DD-PBE0 on HSE06 geometries gives interstitial vanadium in diamond-cubic Ge (Fd-3m) (at the measured lattice, charge +1, spin 2, about Td symmetry, nucleus: V with 10 Ge at 2.57 to 2.87 Å, part of the defect and with the most spin) (remark: not checked against measurements; a mean over unlike nuclei or directions) an eQV_zz/h (⁵¹V) of 0.00 MHz.